First-principles data

barium nickel oxide Ba₂Ni₃O₅ (space group Immm, No. 71), lattice parameters set to Ba₂Cu₃O₅ values | r²SCAN (remark: doubtful: two programs disagree under PBEsol) | net magnetization: 0.41 μB/atom
Mn-Fe-Ni compound Mn₄Fe₃Ni (space group P4̄m2, No. 115) | OFR2 (remark: doubtful) | net magnetization: 0.30 μB/atom
GdSc2ZnN (space group P4/mmm), at 7.5 GPa | HSE06 | net magnetization: 1.47 μB/atom
copper iron sulfide (space group I4̄, No. 82), under uniaxial strain of +4.5% in the [001] direction, other dimensions fixed | HSE06 | net magnetization: 0.00 μB/atom
VCoSb (space group F-43m), spins parallel | rVV10 | net magnetization: 0.33 μB/atom; vs expt.: VCoSb (C1_b half-Heusler, F-43m): saturation moment per atom 0.06 μB
cesium rubidium iron fluoride Cs₂RbFeF₆ (space group I4/m, No. 87), ferromagnetic | MGGAC | net magnetization: 0.50 μB/atom
RuFeCoGa (space group P4/nmm) | HSE06 | net magnetization: 1.27 μB/atom
Mn₂MgSSe₂ (space group Imm2, No. 44), lattice parameters set to MgZn₂SSe₂ values | LDA | net magnetization: 1.64 μB/atom
barium cerium gold telluride BaCeAuTe₃ (space group Cmcm, No. 63) | PBEsol | net magnetization: 0.17 μB/atom
Ni-Co-Ga compound Ni₃Co₃Ga₂ (space group Pmmm, No. 47) | PBEsol | net magnetization: 0.60 μB/atom
Co2NiAg (space group P21/m) | PBEsol | net magnetization: 0.97 μB/atom
Fe2Co5Ni (space group I4/mmm) | BEEF-vdW | net magnetization: 1.76 μB/atom